Computed values

tetragonal Rb₂NaIrCl₆ in I4/m, neutral V_Cl (6-fold site), supercell size: 30 atoms / r²SCAN / total spin moment per cell: 1 μ_B / largest local magnetic moment (spin contribution): 0.525 μ_B
rock-salt tin selenide, Cr_Sn, 1 in every 16 substituted / MGGAC / total spin moment per cell: 4.019 μ_B / largest local magnetic moment (spin contribution): 3.988 μ_B
L12-ordered CoPt₃, Ga_Pt, 1 in every 24 substituted / r²SCAN (remark: doubtful) / total spin moment per cell: 23.58 μ_B
trigonal FeCo₄ in P-3m1, Ru_Fe, Ru doping level: 16.7% / r2SCAN+rVV10 (remark: doubtful: the k-mesh, or the interpolation on it, may be too coarse) / total spin moment per cell: 56.57 μ_B
gamma-magnesium orthosilicate, Pd_Si, 1 in every 8 substituted / GGA-PBEsol / total spin moment per cell: 2 μ_B / largest local magnetic moment (spin contribution): 0.906 μ_B
rhombohedral TiGaF₆ in R-3, Co_Ti, 1 in every 4 substituted / r²SCAN / total spin moment per cell: 5 μ_B / largest local magnetic moment (spin contribution): 2.712 μ_B
tetragonal ordered Mg₀.₃₇₅Cd₀.₃₇₅Zn₀.₂₅Se in P-4, neutral V_Mg (site 2 of 2), supercell size: 32 atoms / GGA-PBEsol (remark: doubtful: the moment doesn't fit the electron count, so bands are partly filled on this k-mesh) / total spin moment per cell: 0.570 μ_B / largest local magnetic moment (spin contribution): 0.056 μ_B
stannite copper zinc germanium selenide, Ir_Cu, 1 in every 8 substituted / MS1 (remark: doubtful: the moment doesn't fit the electron count, so bands are partly filled on this k-mesh) / total spin moment per cell: 1.036 μ_B / largest local magnetic moment (spin contribution): 0.467 μ_B
LaYO3 in P3m1, neutral La vacancy, 30-atom cell / r²SCAN / total spin moment per cell: 2.998 μ_B / largest local magnetic moment (spin contribution): 0.262 μ_B
tetragonal ordered PbS₀.₃₇₅Se₀.₅Te₀.₁₂₅ in P4/mmm, Br_Se (site 2 of 2), 1 in every 8 substituted / rev-vdW-DF2 (remark: doubtful) / total spin moment per cell: 0.000 μ_B / largest local magnetic moment (spin contribution): 0.000 μ_B
delafossite CuAlO2 in R-3m, Ti substituting for Al, 1 in 16 / N12 / total spin moment per cell: 0.999 μ_B / largest local magnetic moment (spin contribution): 0.787 μ_B
monoclinic Mg₃Y₂Si₃N₈ in Pm, Al_Si (site 2 of 2), 1 in every 6 substituted / r2SCAN+rVV10 / total spin moment per cell: 1 μ_B / largest local magnetic moment (spin contribution): 0.297 μ_B
ordered BiSbS₁.₅Te₁.₅, Zr_Bi in a sheet, 1 in every 4 substituted / GGA-PBEsol (remark: doubtful) / total spin moment per cell: 0.329 μ_B / largest local magnetic moment (spin contribution): 0.030 μ_B
CTAS (Ca₃Al₃Si₂TaO₁₄), neutral V_Ca, supercell size: 46 atoms / GGA-PBEsol / total spin moment per cell: 2 μ_B / largest local magnetic moment (spin contribution): 0.376 μ_B
orthorhombic RhCoNi₄Al₆ in Pmm2, neutral V_Ni (site 4 of 4), supercell size: 24 atoms / GGA-PBEsol (remark: doubtful) / total spin moment per cell: 0.645 μ_B
orthorhombic RbTbCdTe₃ in Cmcm, neutral V_Te (4-fold site), supercell size: 36 atoms / r²SCAN (remark: not the ground state) / total spin moment per cell: 36 μ_B / largest local magnetic moment (spin contribution): 5.819 μ_B
orthorhombic magnesium sesquicarbide in Pnnm, Ag_Mg, 1 in every 16 substituted / r²SCAN / total spin moment per cell: 0.937 μ_B / largest local magnetic moment (spin contribution): 0.070 μ_B
Al2NP in P3m1, Sn substituting for P (site 2 of 2), 1 in 8 / N12 (remark: doubtful) / total spin moment per cell: 0.004 μ_B / largest local magnetic moment (spin contribution): 0.000 μ_B
tetragonal ordered In₀.₆Ga₀.₄P₀.₈As₀.₂ in I-4m2, Si_As, 1 in every 5 substituted / r²SCAN (remark: doubtful) / total spin moment per cell: 0.500 μ_B / largest local magnetic moment (spin contribution): 0.091 μ_B
hexagonal beryllium oxide in P6₃/m, neutral V_Be, supercell size: 36 atoms / r²SCAN / total spin moment per cell: 1.999 μ_B / largest local magnetic moment (spin contribution): 0.526 μ_B
triclinic Cs₂MnSnTe₄ in P-1, Fe_Mn, 1 in every 4 substituted / r2SCAN+rVV10 / total spin moment per cell: 19 μ_B / largest local magnetic moment (spin contribution): 4.503 μ_B
trigonal WMo₂CrN₄ in P3m1, Sn_Cr (site 1 of 2), Sn doping level: 25% / HSE / total spin moment per cell: 6.654 μ_B / largest local magnetic moment (spin contribution): 2.565 μ_B
orthorhombic Na₃NbS₂Se₂ in Fmm2, Bi_Se, 1 in every 8 substituted / mBEEF / total spin moment per cell: 0.998 μ_B / largest local magnetic moment (spin contribution): 0.345 μ_B
monoclinic ordered Sc₀.₃₇₅In₀.₃₇₅Ga₀.₂₅N in P2/m, neutral V_In (site 2 of 2), supercell size: 32 atoms / HSE (remark: doubtful) / total spin moment per cell: 3 μ_B
YSc5InN7 in R3m, Pb substituting for Sc (site 2 of 5), 1 in 15 / r²SCAN / total spin moment per cell: 1 μ_B / largest local magnetic moment (spin contribution): 0.199 μ_B
InGaAl4Sb6 in Pm, neutral In vacancy, 48-atom cell / GGA-PBEsol (remark: doubtful) / total spin moment per cell: 0.203 μ_B / largest local magnetic moment (spin contribution): 0.038 μ_B
orthorhombic ordered InP₀.₅As₀.₂₅Sb₀.₂₅ in Pmm2, O_P (site 3 of 3), 1 in every 8 substituted / GGA-PBEsol (remark: doubtful: the moment doesn't fit the electron count, so bands are partly filled on this k-mesh) / total spin moment per cell: 0.550 μ_B / largest local magnetic moment (spin contribution): 0.022 μ_B
ilmenite-type LiNbO3 in R-3, Zn substituting for Nb, 25% Zn / PBEsol+SOC / total spin moment per cell: 2.999 μ_B / largest local magnetic moment (spin contribution): 0.717 μ_B / maximum on-site orbital magnetic moment (absolute value): 0.007 μ_B
ScInAl2N4 in P3m1, neutral In vacancy, 32-atom cell / TPSS / total spin moment per cell: 3 μ_B / largest local magnetic moment (spin contribution): 0.476 μ_B
tetragonal ordered TiFeRhGa₀.₅Al₀.₅ in P-4m2, neutral V_Ti (site 2 of 2), supercell size: 32 atoms / r²SCAN (remark: doubtful: the moment doesn't fit the electron count, so bands are partly filled on this k-mesh) / total spin moment per cell: 4.222 μ_B / largest local magnetic moment (spin contribution): 2.202 μ_B
cubic In₃P₂O₈ in I-43d, Si_P, 1 in every 8 substituted / r²SCAN / total spin moment per cell: 1 μ_B / largest local magnetic moment (spin contribution): 0.038 μ_B
α-nickel molybdate, Ta_Ni (site 1 of 2), 1 in every 4 substituted / OFR2 (remark: doubtful: the moment doesn't fit the electron count, so bands are partly filled on this k-mesh) / total spin moment per cell: 4.734 μ_B / largest local magnetic moment (spin contribution): 1.519 μ_B